DFT results

At the DFT (r2SCAN) level, B6N5P in #8 ((010)-plane biaxial strain: +2%) shows a conduction-band effective mass of 0.47 m_e. At the DFT (PBEsol) level, ZnBa2TeO6 in #225 ((001)-plane biaxial strain: -2%) shows a conduction-band effective mass of 0.21 m_e. At the optB88-vdW level, SnSi4C5 in #156 ([1-100] axis strained by -3%, remaining dimensions unchanged) shows a conduction-band effective mass of 0.38 m_e. At the PW91 level, ilmenite-type NiMnO3 in #148 (uniaxial strain ε = +1.5% along [1-100]) (remark: not the ground state; doubtful) shows a conduction-band effective mass of 2.30 m_e. At the DFT (PBE) level, CdB2ZrO6 in #148 ((0001)-plane biaxial strain: +2%) shows a conduction-band effective mass of 0.64 m_e. According to GFN1-xTB (tight binding), Ge3Si13 in #8 ((001)-plane biaxial strain: -0.8%) has a conduction-band effective mass of 0.35 m_e. According to DFT (PBE), HfFe2SrO6 in #146 (remark: doubtful) has a conduction-band effective mass of 8.38 m_e. At the DFT (PBEsol) level, CdCO3 in #62 (keeping the SrCO3 lattice) shows a conduction-band effective mass of 0.59 m_e. According to DFT (PBEsol), LiMgAlF6 in P312 has a conduction-band effective mass of 0.56 m_e. According to DFT (PBE), HfSiO4 in #46 (uniaxial strain ε = -0.5% along [100]) has a conduction-band effective mass of 0.81 m_e. At the DFT (r2SCAN) level, Zr3Sr2BaO9 in #164 (keeping the BaSr2Ti3O9 lattice) shows a conduction-band effective mass of 0.45 m_e. At the GFN1-xTB (tight binding) level, MoW3S8 in #44 ([100] axis strained by -3%, remaining dimensions unchanged) (remark: doubtful) shows a conduction-band effective mass of 0.99 m_e. At the DFT (PBEsol) level, AgNaH2O2 in #28 ((010)-plane biaxial strain: -1.2%) shows a conduction-band effective mass of 0.64 m_e. According to DFT (PBEsol), Zr2SrBaO6 in #44 ((010)-plane biaxial strain: -2%) has a conduction-band effective mass of 0.68 m_e. According to DFT (LDA), GeSi11 in #25 (uniaxial strain ε = +2% along [010]) (remark: doubtful: the gap is so narrow that the bands may be inverted) has a conduction-band effective mass of 0.27 m_e. At the DFT (LDA) level, Sc2GeSb2Se7 in #164 (remark: doubtful: the gap is so narrow that the bands may be inverted) shows a conduction-band effective mass of 0.28 m_e. At the optB88-vdW level, Nb2LiAgO6 in #146 (remark: doubtful) shows a conduction-band effective mass of 1.34 m_e. According to DFT (PBEsol), InGa2Al2As5 in I-4m2 (+2% biaxial strain in the (001) plane) has a conduction-band effective mass of 0.04 m_e. According to DFT (r2SCAN), LaHO2 in P21/m (-1.5% biaxial strain in the (001) plane) has a conduction-band effective mass of 0.57 m_e. At the DFT (PBEsol) level, YSc3B2N6 in #8 ((100)-plane biaxial strain: -1%) shows a conduction-band effective mass of 1.19 m_e. According to DFT (PBEsol), SnGe5N8 in #166 has a conduction-band effective mass of 0.18 m_e. At the DFT (LDA) level, Sr3SSe2 in #187 shows a conduction-band effective mass of 0.63 m_e. At the DFT (PBE) level, Li4PH in #88 shows a conduction-band effective mass of 0.35 m_e. According to DFT (PBE), a two-dimensional crystal of Mo2S3Se (+1.5% uniaxial strain along the shortest lattice vector, other dimensions fixed) has a conduction-band effective mass of 0.46 m_e. At the DFT (r2SCAN) level, Cs6OCl4 in #167 (uniaxial strain ε = +2% along [0001]) shows a conduction-band effective mass of 0.43 m_e. At the DFT (r2SCAN) level, BaSi6N8 in Imm2 shows a conduction-band effective mass of 1.11 m_e. At the MS2 level, Ti2PbCaO6 in #121 (remark: doubtful) shows a conduction-band effective mass of 0.86 m_e. At the LAK level, ferroelectric orthorhombic ZrO2 ((001)-plane biaxial strain: +2%) (remark: doubtful) shows a conduction-band effective mass of 2.62 m_e. According to LAK, InCu2AlO4 in #10 (keeping the ScCu2InO4 lattice) has a conduction-band effective mass of 0.54 m_e. According to rSCAN, K2SeBr6 in #225 (uniaxial strain ε = -1% along [110]) (remark: doubtful) has a conduction-band effective mass of 0.35 m_e. According to DFT (PBEsol), SnGeSi4N8 in #6 has a conduction-band effective mass of 0.42 m_e. According to DFT (PBEsol), Ga3P2N in #9 (uniaxial strain ε = +1% along [100]) has a conduction-band effective mass of 0.11 m_e.